Calculated properties

We ran r²SCAN+U on BiCrO₄ in P6₂22, no. 180 and found that its heat of formation is -1.56 eV atom⁻¹. We ran r²SCAN+rVV10 on rhombohedral CsGeCl₃ and found that its heat of formation is -1.60 eV atom⁻¹. When ordered Na₀.₂₅Li₀.₇₅N in Pm, no. 6 is calculated with DFT-r2SCAN, the V/N is 9.8 Å3/atom. When PbSn3 in P-6m2 is calculated with DFT-r2SCAN, the V/N is 31.1 Å3/atom.